| Compound | System | Functional | Remark | Result |
|---|---|---|---|---|
| the reaction HI* → H* + I* on Ir(111) precovered with 1.9 (MeCp) per nm² | 1.61 nm² cell | r2SCAN+rVV10//rev-vdW-DF2 | the same calculation in rev-vdW-DF2 missed its lab check on clean surfaces' barriers; any barrier to entering the layer is left out; the saddle is mainly another motion than the bond's breaking | transition-state energy relative to the gas-phase reactant -0.39 eV |
| the reaction CH3CH2OH* → CH3CH2O* + H* on Rh(111) precovered with 1.9 (Cp) per nm² | 1.57 nm² cell | rev-vdW-DF2 | this method missed its lab check on clean surfaces' barriers; any barrier to entering the layer is left out | transition-state energy relative to the gas-phase reactant 0.00 eV |
| the reaction RuCl2(CO)3* → RuCl2(CO)2* + CO* on Ru(0001) precovered with 15.7 Zn per nm² | 1.02 nm² cell | optB88-vdW//rev-vdW-DF2 | the same calculation in rev-vdW-DF2 missed its lab check on clean surfaces' barriers | transition-state energy relative to the gas-phase reactant -1.16 eV; coverage-induced shift of the transition-state energy from its clean-surface value, both relative to the gas phase 3.39 eV |
| adsorbed SiH₃N(CH₃)₂ → adsorbed SiH₂N(CH₃)₂ + adsorbed H on Co/Si-terminated CoSi(100) bearing 2.6 acac ligands per nm² | 1.56 nm² cell, acac: acetylacetonate | r2SCAN+rVV10//rev-vdW-DF2 | the same calculation in rev-vdW-DF2 missed its lab check on clean surfaces' barriers; the energy of spin polarization is rev-vdW-DF2's; any barrier to entering the layer is left out; the slab's lower magnetic state isn't used; the top lies below the separated reactants or products | transition-state energy relative to the gas-phase reactant -0.47 eV |
| *HCOOH → *HCOO + *H on Mo(110) predosed with iodine to 5.3 atoms nm⁻² | slab area 1.12 × 10⁻¹⁴ cm² per cell | optB88-vdW//rev-vdW-DF2 | the same calculation in rev-vdW-DF2 missed its lab check on clean surfaces' barriers; the layer rearranges into a higher form than its reference, and a lower one may exist; any barrier to entering the layer is left out | transition-state energy relative to the gas-phase reactant -0.53 eV |
| the reaction Ti(CH3)Cl3* → TiCl3* + CH3* on Si-terminated C54-TiSi2(111) precovered with 5.9 I per nm² | 1.36 nm² cell | optB88-vdW//rev-vdW-DF2 | the same calculation in rev-vdW-DF2 missed its lab check on clean surfaces' barriers; the layer has a lower arrangement that the search missed; any barrier to entering the layer is left out; only an estimate, as no saddle converged | transition-state energy relative to the gas-phase reactant -0.12 eV |
| reaction Mo(N(CH3)2)4* → Mo(CH3NCH2)(N(CH3)2)3* + H* on Si-terminated tetragonal MoSi2(112) | - | optB88-vdW//rev-vdW-DF2 | the same calculation in rev-vdW-DF2 missed its lab check | transition-state energy relative to the gas-phase reactant -1.99 eV |